| formula | functional | remark | harmonic-oscillator adsorption free energy at 10 Pa, 200 °C [eV] | harmonic-oscillator adsorption free energy at 10 Pa, 300 °C [eV] | harmonic-oscillator adsorption free energy at 10 Pa, 400 °C [eV] |
|---|---|---|---|---|---|
| CHCCHCCHCHO adsorbed on Ru(0001) | rev-vdW-DF2 | this method missed its lab check on binding energies | -4.80 | -4.45 | -4.10 |
| CH2CHCCH/Mo(111) adsorption system | rev-vdW-DF2 | this method missed its lab check on binding energies | -2.71 | -2.41 | -2.11 |
| H2O surface species on C54-TiSi2(131) with Si and Ti in the outermost layer (axis lengths a < b < c) | rev-vdW-DF2 | this method missed its lab check on binding energies | -0.03 | 0.18 | 0.39 |
| MoF3/MoSi2(110) (tetragonal phase, Mo/Si-terminated) | r²SCAN+rVV10//rev-vdW-DF2 | the same calculation in rev-vdW-DF2 missed its lab check on binding energies | -2.71 | -2.43 | -2.16 |